Simulation summary

With scalar-relativistic LDA, we obtain for a single gas-phase pair of neutral Na and K atoms (lowest state found, referenced to the free atoms) (remark: not checked against measurements) an interaction energy (1.5 Å apart) of 9.132 eV, an interaction energy (1.6 Å apart) of 6.209 eV, an interaction energy (1.8 Å apart) of 2.912 eV, an interaction energy (2 Å apart) of 1.345 eV, an interaction energy (2.2 Å apart) of 0.509 eV and an interaction energy (2.4 Å apart) of -0.001 eV.
With DFT-r2SCAN, we obtain for a substitutional nitrogen impurity (N_O) in an amorphous oxide of In and Ga in the atomic ratio 1:1 (at an O site originally bonded to Ga at 1.82 Å, In at 2.03 Å, Ga at 2.11 Å) (remark: a learned potential made the glass; not checked against measurements, and a related check on crystals missed; one site in one model; includes a lasting rearrangement of the glass) a reaction energy of filling the O vacancy (negative if favourable) (from ½N2, charge 0 when empty and -1 when filled, Fermi level at the conduction band minimum) of 0.89 eV and a reaction energy of filling the O vacancy (negative if favourable) (from ½N2, charge +2 when empty and -1 when filled, Fermi level at the conduction band minimum) of -0.32 eV.
Calculations on an As dangling bond (backed by two Ga) near the interface of Al2O3 on As-terminated GaAs(001) (0.7 Å into the GaAs from interface 1, the upper As-terminated (001) face of GaAs against Al2O3, total charge 0, reaction: among the atoms of As• + H2O, a step that breaks O-H and forms As-H and Al-O) with LC-ωPBE (remark: one path at one site in one model; a more direct path may be much lower; not checked against measurements) yield an energy of the transition state relative to the neutral dangling bond alone and H2O in the gas of -0.44 eV.
Calculations on the gas-phase dissociative electron attachment e⁻ + Ta(NtBu)(NEtMe) → Ta(NEtMe)⁻ + NtBu with r²SCAN-D4//ωB97X-D3(BJ) (remark: not checked against measurements) yield a thermochemical threshold energy at 0 K of 5.57 eV.
With rev-vdW-DF2//r²SCAN+rVV10, we obtain for the reaction Zn* + CH3COOH(g) → Zn(CH3COO)* + H* (on O) at a top Zn atom (originally bonded to 3 O) on wurtzite-type ZnO(10-10), clean surface (1.34 nm^2 surface supercell) (remark: not checked against measurements) a reaction energy of the ligand's uptake of -2.08 eV.
Calculations on a C atom (bonded to 3 H and Si; one of 3 alike) of intact adsorbed SiHMe3 on clean a-InGaZnO4 slab (surface coverage 0.86 nm⁻²) with r²SCAN ΔSCF on r²SCAN+rVV10 geometries (remark: its lab check passed, but had no case like this; one small patch, and a learned potential made the glass; at best metastable, as a reacted form is lower) yield a core-level C 1s binding energy (from the vacuum level of the adsorbate-free surface, calibrated to one measured line) of 290.07 eV.
With DFT-r2SCAN, we obtain for LiNbO3 (space group R3c) (LiNbO3 structure, under uniaxial tensile stress along [2-1-10]) a transverse strain (along [01-10], at 8.7% tensile strain) of -1.0 %, a transverse strain (along [01-10], at 10% tensile strain) of -1.1 % and a transverse strain (along [01-10], at 12.5% tensile strain) of -1.1 %.
Calculations on the appearance of Cl⁺ from gaseous AuCl3 under electron impact (co-products: AuCl2 + 2 e⁻) with PBE0-D3(BJ)//ωB97X-D3(BJ) (remark: not checked against measurements) yield a thermochemical threshold energy at 0 K of 14.23 eV.
Calculations on Hf0.5Zr0.5O2 with the monoclinic P21/c structure, Ca acceptors on 3.12% of the cation sublattice, O-site vacancies (1.56%) providing charge compensation (0% biaxial strain relative to the polar phase's (001) plane, lowest-energy orientation for this phase, one Zr16Hf15CaO63 SQS cell) with DFT-PBEsol (remark: not checked against measurements) yield a mean static permittivity (at fixed strain) of 19.2, a static permittivity normal to the film (at fixed strain, with its long axis along the film's normal and its twofold axis in the film's plane) of 16.2, a mean optical permittivity of 5.08, a lowest principal static permittivity (at fixed strain) of 15.9, a middle principal static permittivity (at fixed strain) of 20.7 and a highest principal static permittivity (at fixed strain) of 21.2.
Calculations on a Hf atom (in C6H18HfN3; bonded to 3 N, and to O of the surface) of the adsorbed product of the step O-H* + Hf(NMe2)4 → O-Hf(NMe2)3* + HNMe2 on Ge(100)-(2×1) with every dimer capped by one OH and one H, the OH groups aligned on one side of the row (surface coverage 0.78 nm⁻²) with r²SCAN ΔSCF on r²SCAN+rVV10 geometries (remark: not checked against measurements; the product may have lower forms; less sure for a transition metal in a compound) yield a core-level Hf 4f7/2 binding-energy shift (relative to Hf bonded to 4 N in gaseous Hf(NMe2)4) of -0.29 eV, an initial-state part of the Hf 4f7/2 shift (relative to Hf bonded to 4 N in gaseous Hf(NMe2)4) of 0.78 eV and a final-state (screening) part of the Hf 4f7/2 shift (relative to Hf bonded to 4 N in gaseous Hf(NMe2)4) of -1.07 eV.
With DFT-PBEsol, we obtain for randomly placed C atoms on Si sites in NiSi2 (space group Fm-3m) (c = 5.8/100 per lattice site, or 9% relative to Si sites only) (remark: many defects may have changed form on relaxing) a typical distance from C to the nearest C of 3.33 Å, a typical distance from C to the nearest Ni of 2.08 Å, a typical distance from C to the nearest Si of 2.13 Å, a typical distance from Ni to the nearest Ni of 3.61 Å, a typical distance from Ni to the nearest Si of 2.28 Å and a typical distance from Si to the nearest Si of 2.60 Å.
With r²SCAN+rVV10, we obtain for the reaction SiMe3(NMe2) → C5H14NSi* + H* (by C-H scission; SiMe3(NMe2) = (dimethylamino)trimethylsilane) on clean (100) surface of copper (simulation cell cross-section 1.01 nm²) (remark: this method missed its lab check on barriers) an activation barrier (from the adsorbed state) of 1.14 eV and a transition-state energy (relative to the separated reactants) of 0.06 eV.
Calculations on nitrogen incorporated interstitially at the coincidence phase boundary between Si-terminated, (111)-oriented CoSi2 and (0001)-oriented ruthenium (lowest-energy site, 1 solute per 0.86 nm², 7:13 coincidence of surface cells, 5.2° rotation, Ru strained 2% and 2%) with DFT-r2SCAN (remark: an idealized interface, with no sites tried inside the Ru) yield a shortest N-Ru distance from the solute of 1.95 Å, a Bader charge of the N solute of -1.10 e and a Voronoi volume of the N solute of 8.5 Å³.
Calculations on an O atom (in C2H3O2; bonded to C, and to Al of the surface; one of 2 alike) of reacted acetic acid (split into C2H3O2 (on Al) and H (on N)) on pristine AlN(10-10) (surface coverage 1.08 nm⁻²) with PBEsol ΔSCF on r²SCAN+rVV10 geometries (remark: not checked against measurements; other products may be lower) yield a core-level O 1s binding-energy shift (relative to O bonded to C in gaseous AcOH) of -0.33 eV.
Calculations on a T-phase (P4mm) PbTiO3 (001) layer between two grounded Pt (001) contacts (25 cation planes thick, ending in TiO2, fcc Pt strained to fit the film, abrupt single-domain model, planes counted from the interface that the polarization points away from) with r²SCAN+rVV10 (remark: not checked against measurements) yield an out-of-plane polar cation-anion offset in cation plane 19 of 0.33 Å, an out-of-plane polar cation-anion offset in cation plane 20 of 0.45 Å, an out-of-plane polar cation-anion offset in cation plane 21 of 0.33 Å, an out-of-plane polar cation-anion offset in cation plane 22 of 0.45 Å, an out-of-plane polar cation-anion offset in cation plane 23 of 0.33 Å and an out-of-plane polar cation-anion offset in cation plane 24 of 0.41 Å.
With r²SCAN-D4/SMD//B3LYP-D4, we obtain for Si-O scission by HF with HOAc (aqueous, SiO2 modeled as the cluster Si(OSiH3)2F-OSiH3) (3 additional explicit water molecules, 1 M preassociated etchant, associative pathway) (remark: this method missed its lab check) a Gibbs energy of the reactant complex relative to the separated reactants (25 °C) of 31.8 kJ/mol, a Gibbs energy of the first transition state relative to the separated reactants (Si-F forms, 25 °C) of 41.6 kJ/mol, a Gibbs energy of the first intermediate relative to the separated reactants (adduct, 25 °C) of 24.3 kJ/mol, a Gibbs energy of the second intermediate relative to the separated reactants (adduct, 25 °C) of 40.5 kJ/mol and a Gibbs energy of the product complex relative to the separated reactants (25 °C) of 31.9 kJ/mol.